DFT results

formula & space group & case & theory & calculated maximum gap around the Fermi energy [eV] & calculated E_gap (HOMO-LUMO) [eV] \\
\hline
Cs2NaScH6 & Fm-3m & neutral H vacancy, 40-atom cell & r²SCAN & 2.655 & 0.523 \\
monoclinic CaP2O4H4 & C2/c & - & optB86b-vdW & 5.583 & 5.583 \\
GaAl6NP6 & Cm & Si substituting for P (site 5 of 6), 1 in 18 & r²SCAN & 0.760 & 0.000 \\
Al8PAs7 & R3 & Si substituting for P, 1 in 4 & LDA & 0.283 & 0.000 \\